Computed values

crystal, space group, case, functional, remark, result
CrWN2, Cm, "Mn substituting for Cr, 1 in 8", SOGGA, -, density of states within about 0.4 eV of the Fermi energy 0.443 states/eV per atom; spin polarisation near the Fermi level -5.20 %; total spin moment ms of the cell 0.684 μ_B; maximum local spin moment 3.292 μ_B
AlGaInAsSb2, "P1, triclinic", -, TASK, -, median optical transition energy 4.320 eV
HfY2O5, "Cmcm, orthorhombic", "(001) surface plane, t_film = 10.8 Å", r2SCAN meta-GGA, -, IP 4.71 eV
Ge6Si5C3, Cm, "neutral Si vacancy (site 5 of 5), 28-atom cell, from the pure elements", HSE06 hybrid DFT, doubtful: it includes the strain energy of another functional's geometry, E_form 2.13 eV
Ga2Pd3Mn, "P4/mmm, tetragonal", "(110) surface plane, t_film = 6.6 Å", DFT (PBEsol), -, surface energy σ 1.12 J/m^2
CsKAgSb, Ama2, "(110) surface, 7.7 Å film", r2SCAN meta-GGA, -, E_vac − EF 2.47 eV
Hf2Zr4S3, P-1, -, N12, -, average volume per atom 19.2 Å³/atom
Ba4InO, I41/a, "(001) surface, 13.5 Å film", r2SCAN meta-GGA, -, E_vac − EF 2.01 eV
MnFe2, "P-3m1, trigonal", -, MEAM (force field), -, polycrystalline shear modulus in the Voigt-Reuss-Hill approximation 77.22 GPa; aggregate Young's modulus Y (VRH) 197.2 GPa; elastic constant C11 259.5 GPa; elastic constant C12 79.35 GPa; elastic constant C13 83.78 GPa; elastic constant C33 318.7 GPa
1T-SiTe2, -, "Sb replacing Te, on 1 of 36 sublattice sites", PET-OMAD-S (machine-learned potential), doubtful: it includes the strain energy of another functional's geometry, energy of substitution 0.58 eV
GaInSe3, "Cmc2_1, orthorhombic", "atomically thin sheet, 1L", r2SCAN+D3(BJ), -, EA 4.62 eV
SrRuIrSi2, I-4m2, "(100) surface, 10.4 Å film", MVS, -, calculated VBM–CBM gap 0.00 eV